Compound  Space group  Method  Calculated band gap [eV]
Ba2(C2O4)(O2)  C2/m, No. 12  DD-r2SCANH with spin-orbit coupling  5.90
Cd2Ti4N3  P-3m1  r2SCAN meta-GGA  0.00